First-principles data

DFT-PBEsol gives monoclinic Ba2 K1 O1 Sb1 (C2/m) (remark: doubtful: the gap is so narrow that the bands may be inverted) an electron effective mass m* of 0.08 m₀. DFT-PBEsol predicts that HfTi2Mo9 (Immm) has an E_f of -0.12 eV/atom. DFT-r2SCAN predicts that Sb incorporated on the Te sublattice (Sb_Te) (site 1 of 4) in orthorhombic ditellurium bromide (Pnma) (on 1 of 32 sublattice sites) has a calculated energy gap between occupied and unoccupied states of 0.000 eV. DFT-r2SCAN gives tetragonal Ru1 Zn1 Zr2 (P4/mmm) a cell volume per atom of 17.9 Å³ per atom. DFT-PBEsol predicts that trigonal Al3 Co2 Ni1(112̄0) (P3m1) (6.7 Å thick film) has an E_surf of 1.77 J/m². DFT-r2SCAN gives tetragonal Hf1 N7 Zr6 (I4/mmm) a DOS near E_F (about ±0.4 eV) of 0.314 states/eV per atom. DFT (LDA) predicts that a neutral In vacancy (V_In) in cubic H1 In1 O2 (P2₁3) (64-atom simulation cell) has a total spin moment per cell of 3 μ_B and a max. atomic spin moment m_s of 0.667 μ_B. DFT-r2SCAN gives a neutral I vacancy (next to 2 Ge) in Cs2GeI4 (I4/mmm) (35-atom cell) a mean outward relaxation of the nearest neighbours around the defect of -0.012 Å and a largest atomic shift in the host crystal of 0.192 Å. MACE-MPA-0 (machine-learned potential) gives monoclinic B1 Ga4 In1 P6 (Cm) a θ_D from elastic constants of 374.2 K. DFT-HSE06 predicts that trigonal Ca1 Cu2 S2 (P3̄m1) has a calculated largest energy gap near the Fermi level of 2.436 eV and a calculated energy gap between occupied and unoccupied states of 2.436 eV. DFT (LDA) predicts that a neutral As vacancy (V_As) in hexagonal Al2 As2 Sr1 (P6₃/mmc) (40-atom simulation cell) (remark: doubtful: the moment doesn't fit the electron count, so bands are partly filled on this k-mesh) has a total spin moment per cell of 0.538 μ_B and a max. atomic spin moment m_s of 0.025 μ_B. r2SCAN+SOC predicts that a neutral Au-on-Ir antisite (Au_Ir) in orthorhombic Au1 Ir2 Zn3 (Cmmm) (24-atom simulation cell) has a DOS near E_F (about ±0.4 eV) of 0.249 states/eV per atom. r2SCAN+SOC predicts that a neutral W vacancy in WMo5N3 (P3m1) (36-atom cell) has a DOS near E_F (about ±0.4 eV) of 0.548 states/eV per atom. DFT-HSE06 predicts that a slab cut parallel to the (010) plane of dicesium selenide (≈10 Å thick, Cs → Tl substitution at the outermost Cs sites) has an ionization energy of 4.65 eV. DFT-HSE06 gives δ′-dititanium nitride(101) (7.4 Å thick film) a DOS near E_F (about ±0.2 eV) of 0.481 states/eV per atom. DFT-HSE06 gives orthorhombic Cu3 Hf1 Zr1(010) (Cmcm) (12.6 Å thick film) a work function Φ of 3.41 eV. MACE-MPA-0 (machine-learned potential) gives Cd8Se3STe4 (Pm) a S-wave velocity of the polycrystalline material of 1.567 km/s and a θ_D from elastic constants of 163.5 K. rVV10 predicts that Cu incorporated on the Sn sublattice (Cu_Sn) (site 2 of 5) in orthorhombic O8 Sn7 Zn1 (Amm2) (on 1 of 14 sublattice sites) has a substitutional energy of 2.04 eV. DFT-r2SCAN predicts that tetragonal As1 La1 Pt1(110) (I4₁md) (4.5 Å thick film) has a work function Φ of 3.43 eV. HISS predicts that orthorhombic Pt3 Sn2(001) (Pnma) (8.8 Å thick film) has a work function Φ of 5.05 eV. DFT-r2SCAN gives Zr incorporated on the Ti sublattice (Zr_Ti) (next to 8 Ir) in orthorhombic Ir6 Mn1 Ti5 (Immm) (on 1 of 10 sublattice sites) a DOS near E_F (about ±0.4 eV) of 0.625 states/eV per atom, a near-E_F spin polarization of -16.57 %, a total spin moment per cell of 6.358 μ_B and a max. atomic spin moment m_s of 3.936 μ_B. DFT-r2SCAN predicts that a neutral Cu-on-Se antisite in Cu4CrSe4 (I-42m) (36-atom cell) has a DOS near E_F (about ±0.4 eV) of 0.454 states/eV per atom, a near-E_F spin polarization of 69.04 %, a total spin moment per cell of 9.009 μ_B and a max. atomic spin moment m_s of 3.242 μ_B. r2SCAN+rVV10 predicts that Ru incorporated on the Ca sublattice (Ru_Ca) in scheelite calcium wolframate (on 1 of 8 sublattice sites) has a total spin moment per cell of 4 μ_B and a max. atomic spin moment m_s of 3.178 μ_B. DFT-r2SCAN predicts that a neutral O vacancy (V_O) (next to 2 Al) in tetragonal Al1 Ca2 O4 (I4/mmm) (35-atom simulation cell) has a DOS near E_F (about ±0.4 eV) of 0.576 states/eV per atom. HISS predicts that the (11-20) surface of IrRhZn4Si2 (P-6m2) (10.1 Å film) has a calculated energy band gap of 0.00 eV. DFT-r2SCAN predicts that a neutral Zn vacancy (V_Zn) in cubic dizinc titanate (Fd3̄m) (28-atom supercell, referenced to the pure elements) has an E_form of 6.05 eV. DFT-r2SCAN predicts that orthorhombic Pd3 Pt1 W2 (Pmm2) has a cell length a of 2.761 Å, a unit-cell parameter b of 3.940 Å, a cell length c of 8.225 Å, a volumetric mass density of 16.37 g/cm3, a mean nearest-neighbour distance of 2.719 Å and a closest atom–atom distance of 2.694 Å. DFT-r2SCAN gives monoclinic Co1 Ni2 Sn4(110) (C2/m) (11.3 Å thick film) an E_surf of 1.23 J/m². DFT-r2SCAN gives trigonal Cd5 S2 Se4 Zn1(101̄0) (P31m) (12.6 Å thick film) an E_surf of 0.38 J/m². DFT-HSE06 gives trigonal Mg6 Pd2 Zn1 (P3̄m1) a calculated energy band gap of 0.00 eV. rev-vdW-DF2 predicts that Sr5Ca2 (C2/m) has a calculated energy band gap of 0.00 eV. PET-OMAD-S (machine-learned potential) predicts that monoclinic Ag1 Au1 Sn8 (P2/c) has a cell volume per atom of 24.8 Å³ per atom.